Computed values

| compound | space group | case | theory | result |
|---|---|---|---|---|
| CdCl2 | R-3m | - | PBE+D3(BJ) | ε(0) 7 |
| AgAuSn6Bi2 | C2, No. 5 | - | r²SCAN+rVV10 | formation enthalpy 0.1 eV/atom |
| Gd3Ir6In5 | Immm | - | PBE+U | calculated Eg sampled on the k-grid (possibly larger than the full-zone gap, set to 0 when less than 0.1 eV) 0.00 eV |
| AlB2-type YB2 | P6/mmm, No. 191 | ε_biax = -2% in the (0001) plane | r2SCAN | density of states within about 0.2 eV of the Fermi energy 0.300 states/eV per atom; average electron speed at the Fermi level 6.497 10⁵ m/s; direction-averaged in-plane stress σip (positive for tension) -8.178 GPa |